Calculated properties

Task: estimate the ωB97M-V//ωB97X-D3(BJ) result for the gas-phase dissociation Rh(PMe3)⁻ → Rh⁻ + PMe3 (remark: not checked against measurements; unsure, as CCSD(T) disagrees; an atom's spin-orbit lowering may be too small; more diffuse functions might bind the anion more; the ion is at best metastable).
Answer: fragmentation energy at 0 K 1.20 eV

Task: estimate the ωB97M-V//ωB97X-D3(BJ) result for the gas-phase dissociation B2H6⁺ → BH3⁺ + BH3 (remark: not checked against measurements).
Answer: fragmentation energy at 0 K 2.40 eV

Q: What does ωB97M-V//ωB97X-D3(BJ) give for the gas-phase dissociation Nb(NtBu)F⁺ → Nb(NtBu)⁺ + F (remark: not checked against measurements)?
A: The fragmentation energy at 0 K is 5.50 eV.

Task: estimate the ωB97M-V//ωB97X-D3(BJ) result for the gas-phase dissociation BH2(iPr)⁺ → BH2 + iPr⁺ (remark: not checked against measurements).
Answer: fragmentation energy at 0 K 1.96 eV

Q: What does ωB97M-V//ωB97X-D3(BJ) give for the gas-phase fragmentation [RuCl2(CO)4]⁻ (weakly associated fragments) → [RuCl2(CO)3]⁻ + CO (remark: not checked against measurements)?
A: The fragmentation energy at 0 K is 0.12 eV.

Q: What does ωB97M-V//ωB97X-D3(BJ) give for the gas-phase dissociation P(tBu)⁻ → P + tBu⁻ (remark: not checked against measurements)?
A: The fragmentation energy at 0 K is 3.44 eV.

Q: What does ωB97M-V//ωB97X-D3(BJ) give for H loss from CH2NH2⁺ to give NH2CH⁺ in the gas phase (parent molecule: aminomethyl radical) (remark: not checked against measurements)?
A: The fragmentation energy at 0 K is 5.06 eV.

Q: What does ωB97M-V//ωB97X-D3(BJ) give for the unimolecular decomposition WSCl3⁻ → Cl + WSCl2⁻ in vacuum (remark: not checked against measurements; a ground state's spin is unsure)?
A: The fragmentation energy at 0 K is 4.29 eV.

Q: What does ωB97M-V//ωB97X-D3(BJ) give for the gas-phase dissociation FeF2(CO)4⁻ (rearranged) → FeF2(CO)3⁻ + CO (remark: not checked against measurements; far from the other functionals; a ground state's spin is unsure)?
A: The fragmentation energy at 0 K is 0.24 eV.

Task: estimate the ωB97M-V//ωB97X-D3(BJ) result for the gas-phase dissociation EtNH2⁺ → CH3CHNH2⁺ + H (parent molecule: ethylamine) (remark: not checked against measurements).
Answer: fragmentation energy at 0 K 0.75 eV

Task: estimate the ωB97M-V//ωB97X-D3(BJ) result for MgCl(NH2)⁻(g) → MgCl⁻(g) + NH2(g) (remark: not checked against measurements).
Answer: fragmentation energy at 0 K 2.47 eV

Task: estimate the ωB97M-V//ωB97X-D3(BJ) result for the gas-phase dissociation Mn(MeCp)⁺ → Mn⁺ + MeCp (remark: not checked against measurements).
Answer: fragmentation energy at 0 K 3.13 eV

Q: What does ωB97M-V//ωB97X-D3(BJ) give for the gas-phase dissociation Nb(NtBu)(OH)⁺ → Nb(NtBu)⁺ + OH (remark: not checked against measurements)?
A: The fragmentation energy at 0 K is 4.87 eV.

Q: What does ωB97M-V//ωB97X-D3(BJ) give for the reaction CHFBrI⁺(g, rearranged) → CHFBr(g) + I⁺(g) (remark: not checked against measurements)?
A: The fragmentation energy at 0 K is 2.68 eV.

Task: estimate the ωB97M-V//ωB97X-D3(BJ) result for Ir-atom loss from Ir(OH)⁻ to give OH⁻ in the gas phase (remark: not checked against measurements; a ground state's spin is unsure).
Answer: fragmentation energy at 0 K 2.82 eV

Task: estimate the ωB97M-V//ωB97X-D3(BJ) result for the gas-phase dissociation As(OEt)3⁻ → As(OEt)2⁻ + OEt (remark: not checked against measurements; a structure keeps a stray imaginary mode; the ion is at best metastable).
Answer: fragmentation energy at 0 K 2.00 eV